Computed values

* L12 Pt₃Zr(1 1 1) surface (space group Pm3̄m, No. 221), 6.9 Å thick layer: EAM (force field) E_surf 1.74 J m⁻²
* InSbSe (space group Cm): HSE06+D3 a-axis lattice constant 16.20 Å, b-axis length 4.061 Å, lattice parameter c 6.849 Å, ρ_calc 5.115 g/cm³, nearest-neighbor distance averaged over all atoms 2.697 Å, lattice parameter β (conventional cell) 114.6 degrees
* GaInBa₂O₅ (space group Ima2, No. 46): DFT-PBEsol formation energy per atom -2.33 eV/atom
* GaIn₃Pt₂Ca₂ (space group Cm, No. 8), point defect Hf_Ca (next to 3 Ga, 7 In and 3 Pt), substituted fraction x = 1/8: DFT-PBEsol substitution energy 1.07 eV